Computed values

rev-vdW-DF2 run on clean silver (111) surface, ordered monolayer of the thiol C8H18S (R-SH → RS* + ½ H2, R = octyl), molecular coverage 4.63 nm⁻², 1 per periodic cell (remark: this kind of calculation missed its lab check; without the metal adatoms that real thiolates bind; such tilts were far too large) finished: angle between the chain axis and the surface normal = 36 degrees
rev-vdW-DF2 run on clean tungsten (110) surface, ordered monolayer of the alkyne C6H10 (R-C≡CH → RCC* + ½ H2, R = butyl), molecular coverage 4.72 nm⁻², 1 per periodic cell (remark: this kind of calculation missed its lab check; such tilts were far too large) finished: angle between the chain axis and the surface normal = 41 degrees
rev-vdW-DF2 run on bare α-Al2O3(0001), ordered monolayer of the carboxylic acid C12H22O2 (R-COOH → RCOO* + H*, R = undec-10-enyl, H* on a surface anion), 2.56 molecules per nm², 1 per cell (remark: this kind of calculation missed its lab check; such tilts were far too large) finished: angle between the chain axis and the surface normal = 62 degrees
rev-vdW-DF2 run on bare (-111) surface of the monoclinic polymorph of HfO2, ordered monolayer of the thiol C11H24OS (R-SH → RS* + H*, R = 11-hydroxyundecyl, H* on a surface anion), molecular coverage 2.29 nm⁻², 1 per periodic cell (remark: this kind of calculation missed its lab check; such tilts were far too large) finished: angle between the chain axis and the surface normal = 67 degrees
rev-vdW-DF2 run on bare (101) surface of anatase TiO2, ordered monolayer of the thiol C11H22S (R-SH → RS* + H*, R = undec-10-enyl, H* on a surface anion), molecular coverage 2.58 nm⁻², 1 per periodic cell (remark: this kind of calculation missed its lab check; such tilts were far too large; protons moved, so the layer isn't quite the equation's product) finished: angle between the chain axis and the surface normal = 63 degrees
rev-vdW-DF2 run on clean copper (111) surface, ordered monolayer of the sulfonic acid C4H10O3S (R-SO3H → RSO3* + ½ H2, R = butyl), molecular coverage 4.55 nm⁻², 1 per periodic cell (remark: this kind of calculation missed its lab check; such tilts were far too large) finished: angle between the chain axis and the surface normal = 35 degrees
rev-vdW-DF2 run on clean molybdenum (110) surface, ordered monolayer of the phosphonic acid C18H39O3P (R-PO(OH)2 → RPO3* + H2, R = octadecyl), molecular coverage 3.58 nm⁻², 1 per periodic cell (remark: this kind of calculation missed its lab check; such tilts were far too large) finished: angle between the chain axis and the surface normal = 51 degrees
rev-vdW-DF2 run on α-cristobalite SiO2(101) with 4.9 single silanols per nm², ordered monolayer of the silanetriol C11H24O3Si (O-H* + R-Si(OH)3 → O-Si(OH)2R* + H2O, R = undec-10-enyl), 2.45 molecules per nm², 1 per cell (remark: this kind of calculation missed its lab check; such tilts were far too large; the silanes aren't cross-linked) finished: angle between the chain axis and the surface normal = 62 degrees
rev-vdW-DF2 run on bare (001) surface of the monoclinic polymorph of WO3, ordered monolayer of the alcohol C10H5F17O (R-OH → RO* + H*, R = 1H,1H,2H,2H-perfluorodecyl, H* on a surface anion), molecular coverage 1.84 nm⁻², 1 per periodic cell (remark: this kind of calculation missed its lab check; such tilts were far too large; protons moved, so the layer isn't quite the equation's product) finished: angle between the chain axis and the surface normal = 63 degrees